Calculations on Cs4ZnSb2 in R-3m (on the lattice of Fr4ZnSb2) with HSE06 hybrid DFT yield an average nearest-neighbor distance of 3.337 Å and a mean first-shell distance ⟨R⟩ for the Cs site of 4.037 Å. With r2SCAN meta-GGA, we obtain for BaCa3Se4 in Cmmm (lattice fixed to that of BaCa3S4) an average nearest-neighbor distance of 2.892 Å and a mean distance d_avg of the 6 nearest atoms from the Se site of 2.951 Å. Calculations on W2Pt3 in I4/mmm (lattice fixed to that of Cr2Pt3) with DFT (PBEsol) yield an average nearest-neighbor distance of 2.631 Å and a mean distance d_avg of the 12 nearest atoms from the W site of 2.662 Å. Calculations on 4H-SnS2 (+0.75% [1-100]/[11-20] shear strain) with HSE06+D3 yield an average nearest-neighbor distance of 2.552 Å, a minimum first-shell coordination distance d_min of S of 2.552 Å and a largest S–ligand distance in the first coordination shell of 2.563 Å.